[r²SCAN+U] BaSr4Fe5O15 (P4/mmm): electric field gradient (EFG) Vzz at barium nuclei = 1.45 ×10²¹ V/m², asymmetry parameter of the electric field gradient at Ba = 0.00, absolute value of the nuclear quadrupole coupling constant of barium = 8.25 MHz, highest ν_NQR(Ba) = 4.12 MHz
[r2SCAN meta-GGA] Ni-Ir-Ga-Al compound NiIrGaAl (P4mm, no. 99): electric field gradient (EFG) Vzz at nickel nuclei = -1.86 ×10²¹ V/m², asymmetry parameter of the electric field gradient at Ni = 0.00, absolute value of the nuclear quadrupole coupling constant of nickel = 7.30 MHz, highest ν_NQR(Ni) = 3.65 MHz, electric field gradient (EFG) Vzz at gallium nuclei = -1.97 ×10²¹ V/m², asymmetry parameter of the electric field gradient at Ga = 0.00
[r2SCAN meta-GGA] LaYCo17 (R3m): electric field gradient (EFG) Vzz at lanthanum nuclei = 4.26 ×10²¹ V/m², asymmetry parameter of the electric field gradient at La = 0.00, absolute value of the nuclear quadrupole coupling constant of lanthanum = 21.2 MHz, highest ν_NQR(La) = 4.55 MHz, electric field gradient (EFG) Vzz at yttrium nuclei = 3.79 ×10²¹ V/m², asymmetry parameter of the electric field gradient at Y = 0.00
[r2SCAN meta-GGA] Mg-Pt-Ga compound Mg2PtGa3 (P6_3/mmc, no. 194): electric field gradient (EFG) Vzz at magnesium nuclei = 0.45 ×10²¹ V/m², asymmetry parameter of the electric field gradient at Mg = 0.00, absolute value of the nuclear quadrupole coupling constant of magnesium = 2.18 MHz, highest ν_NQR(Mg) = 0.654 MHz, electric field gradient (EFG) Vzz at gallium nuclei = -3.79 ×10²¹ V/m², asymmetry parameter of the electric field gradient at Ga = 0.46
[r²SCAN+U+rVV10] cesium silver vanadium chloride CsAgV2Cl8 (P-3, no. 147): electric field gradient (EFG) Vzz at vanadium nuclei = -0.112 ×10²¹ V/m², asymmetry parameter of the electric field gradient at V = 0.00, absolute value of the nuclear quadrupole coupling constant of vanadium = 0.141 MHz, highest ν_NQR(V) = 0.030 MHz
[r2SCAN meta-GGA] CrPd6Te2 (I4mm): electric field gradient (EFG) Vzz at chromium nuclei = 0.41 ×10²¹ V/m², asymmetry parameter of the electric field gradient at Cr = 0.11, absolute value of the nuclear quadrupole coupling constant of chromium = 1.48 MHz, highest ν_NQR(Cr) = 0.741 MHz
[r²SCAN+rVV10] La3PSe2 (P-3m1, no. 164): electric field gradient (EFG) Vzz at phosphorus nuclei = 0.49 ×10²¹ V/m², asymmetry parameter of the electric field gradient at P = 0.00, electric field gradient (EFG) Vzz at selenium nuclei = -0.24 ×10²¹ V/m², asymmetry parameter of the electric field gradient at Se = 0.00
[r²SCAN+rVV10] Ba6As2NBr3 (C2/m, no. 12): electric field gradient (EFG) Vzz at arsenic nuclei = 3.20 ×10²¹ V/m², asymmetry parameter of the electric field gradient at As = 0.02, absolute value of the nuclear quadrupole coupling constant of arsenic = 24.1 MHz, highest ν_NQR(As) = 12.0 MHz, electric field gradient (EFG) Vzz at nitrogen nuclei = 0.48 ×10²¹ V/m², asymmetry parameter of the electric field gradient at N = 0.49